Computed values

At the HSE06 on r2SCAN geometries level, a Ga atom (bonded to 4 O at 1.80 to 1.86 Å) in amorphous Ga-Zn-O with Ga:Zn = 1:1 (defect-free, quenched sample 6) (remark: such values missed their lab check; a learned potential made the glass) shows a quadrupole coupling C_Q of ⁷¹Ga of -11.1 MHz. At the DD-r2SCAN level, the complex formed by a nitrogen-for-oxygen substitution and a germanium-for-lanthanum substitution in A-type La2O3 (in its lowest form at each charge) (remark: not checked against measurements) shows a lowest principal value of the elastic dipole (positive if it expands the crystal) (charge 0) of -7.4 eV, a middle principal value of the elastic dipole (positive if it expands the crystal) (charge 0) of -7.3 eV and a highest principal value of the elastic dipole (positive if it expands the crystal) (charge 0) of 2.6 eV. At the CCSD(T)//ωB97X-D3(BJ) level, the gas-phase ion-pair formation e⁻ + Si(iBu)F3 → SiF3⁻ + iBu⁺ (rearranged) + e⁻ (remark: not checked against measurements) shows a thermochemical threshold energy at 0 K of 8.45 eV. According to r2SCAN+rVV10//rev-vdW-DF2, SiHCl2 on Co/Si-terminated CoSi(100) with 1.3 iPr-amd nm⁻² preadsorbed (1.56 nm² cell, iPr-amd: N,N'-diisopropylacetamidinate) (remark: the same calculation in rev-vdW-DF2 missed its lab check on clean surfaces; the slab's lower magnetic state isn't used) has a formation energy (against HCl(g), SiH4(g) and H2(g)) of -3.67 eV.